Computed values

LDA run on potassium hexafluoroiridate(V) in R-3m, rhombohedral, (11-20) surface plane, film 11.4 angstroms in thickness finished: computed band gap = 0.00 eV
PBEsol run on corundum-type titanium(III) oxide in R-3c, rhombohedral, (11-20) surface plane, film 7.6 angstroms in thickness finished: work function = 3.80 eV [measured: Ti2O3 (R-3c): work function = 3.9 eV (single crystal, (10-12) face, UHV cleaved)]
HSE06 run on Ag2PbSnCl6 in R3, F substituting for Cl (site 1 of 2), 1 in 24 (remark: doubtful: it includes the strain energy of another functional's geometry) finished: substitution energy = -1.53 eV
r2SCAN run on ordered Sn₀.₆Si₀.₄ in Imma, orthorhombic, neutral silicon-site vacancy (site 1 of 2), 30-atom host supercell, Sn-rich regime (remark: doubtful: a label or description may not fit the structure that was computed) finished: formation energy = 1.05 eV
HSE06 run on ordered W₀.₂₅Mo₀.₇₅Se₀.₅Te₁.₅ in Cm, monoclinic, neutral selenium-site vacancy (site 1 of 2), 24-atom simulation cell finished: computed gap between filled and empty levels = 0.174 eV
r2SCAN+rVV10 run on titanium aluminum carbide 312 MAX phase, substitutional tin impurity at the titanium site (3-fold site), 1 out of 24 (remark: doubtful: it includes the strain energy of another functional's geometry) finished: substitution energy = 3.95 eV
PBEsol run on Ni₂SnSb in Pbcm, orthorhombic finished: bulk modulus = 132 GPa
r2SCAN run on Mn₇InN₂ in P4/mmm, tetragonal, neutral manganese-site vacancy (site 3 of 4), 40-atom simulation cell finished: mean outward shift of the defect site's first shell of neighbours = 0.026 Å, largest shift of a host atom = 0.066 Å
PET-OMat-S (machine-learned potential) run on RbTlCdSe₂ in C2/m, monoclinic, substitutional phosphorus impurity at the selenium site (3-fold site), 1 out of 12 finished: substitution energy = 2.17 eV
SCAN+rVV10 run on ordered Sr₁.₅Ca₁.₅Ga₂P₄ in C2, monoclinic finished: mean electron effective mass = 0.42 electron masses
r2SCAN+SOC run on Ta₂Co in I4/mcm, tetragonal, substitutional cadmium impurity at the tantalum site, 1 out of 16 finished: density of states within about 0.4 eV of the Fermi level = 0.874 states/eV per atom
BLYP run on TiMnSb in Pnma, orthorhombic, (010) surface plane, film 7.6 angstroms in thickness (remark: doubtful) finished: density of states within about 0.2 eV of the Fermi level = 0.600 states/eV per atom, spin polarisation near the Fermi level = -74.58 %, largest spin moment on one atom = 3.459 μB